DFT results

* tetragonal Ag$_{2}$MgSiSe$_{4}$ (I$\bar{4}$2m): r2SCAN + spin-orbit coupling undoped conductivity σ along lattice vector a divided by scattering time τ at 900 K 0.0039 ×10¹⁸ per Ω m s, σ$_{cc}$/τ at zero doping and T = 900 K 0.0031 ×10¹⁸ per Ω m s
* Tb2Cu(SO4)2(TeO3)2 (P-1): r2SCAN high-frequency edge of the phonon DOS 1247 1/cm, highest LO phonon frequency at Γ 1247 1/cm, average phonon frequency ⟨ω⟩ 424 1/cm, Θ$_{D}$ from the first moment of the phonon DOS 813 K, width of the largest phonon bandgap 215 1/cm, zero-point vibrational energy (ZPVE) 78.8 meV atom⁻¹
* orthorhombic Ba(BF$_{4}$)F (Pmn2$_{1}$): r2SCAN (remark: signs depend on the cell's orientation) ionic contribution to the Pockels coefficient r$_{33}$ -0.23 pm/V, ionic contribution to the Pockels coefficient r$_{51}$ 0.28 pm/V, ionic contribution to the Pockels coefficient r$_{13}$ 0.11 pm/V, ionic contribution to the Pockels coefficient r$_{23}$ -0.20 pm/V, ionic contribution to the Pockels coefficient r$_{42}$ 0.06 pm/V
* tetragonal Cu$_{2}$AuSbS$_{4}$ (I$\bar{4}$2m): r2SCAN (remark: has imaginary modes; may be too low, without LO-TO splitting) high-frequency edge of the phonon DOS 330 1/cm